When Cs3Sc2AlSb3H3 [R3] is calculated with PET-MAD-S 1.6+D3(BJ) (machine-learned potential), the bulk elastic modulus is 25 GPa.